Computed values

Within PBEsol+D3(BJ), Br$_3$ClI$_8$ in P1, triclinic (remark: doubtful: it includes the strain energy of another functional's geometry) is found to have a formation energy referenced to the P1 phases of I$_2$Br and I$_2$Cl of 3.484 meV atom⁻¹.